First-principles data

When SrZn2F6 in P-31m is calculated with BEEF-vdW (remark: doubtful), the hole mass (harmonic mean over directions) is 4.980 m_e. We ran r2SCAN+D3(BJ) on Bi1 Sb1 Se2 Te1 in R3m and found that its hole mass (harmonic mean over directions) is 0.305 m_e. When a sheet of Sb2S2Te in R3m (2 layers) is calculated with rVV10 (remark: doubtful: the gap is so narrow that the bands may be inverted), the hole mass (harmonic mean over directions) is 0.841 m_e. We ran r2SCAN on CsAlSe2 in C2/c and found that its hole mass (harmonic mean over directions) is 1.512 m_e. When Al2 Ga1 Te3 in C2/m is calculated with TASK, the hole mass (harmonic mean over directions) is 0.550 m_e. We ran PBEsol+D3(BJ) on ordered Sn$_{0.75}$Si$_{0.25}$O$_2$ in P$\bar{4}$m2 (remark: doubtful) and found that its hole mass (harmonic mean over directions) is 2.910 m_e. When As2 Ba3 O2 Se6 in P$\bar{3}$m1 is calculated with r2SCAN (remark: doubtful), the hole mass (harmonic mean over directions) is 0.690 m_e. When Ba1 Ni2 O6 Sr1 in P$\bar{6}$m2 is calculated with HISS+SOC (remark: doubtful), the hole mass (harmonic mean over directions) is 2.196 m_e. When a two-dimensional crystal of Mg1 O6 Si2 Sn1 in R3 (2 layers) is calculated with LDA (remark: doubtful), the hole mass (harmonic mean over directions) is 8.890 m_e. We ran OFR2 on Pd1 Pt1 S4 in C2/m and found that its hole mass (harmonic mean over directions) is 1.823 m_e. When I2 Pd1 Se6 in P$\bar{1}$ is calculated with r2SCAN+D3(BJ)-ATM, the hole mass (harmonic mean over directions) is 1.108 m_e. We ran AM05 on ordered Na$_{0.75}$Li$_{0.25}$O in Cm (remark: doubtful) and found that its hole mass (harmonic mean over directions) is 3.697 m_e.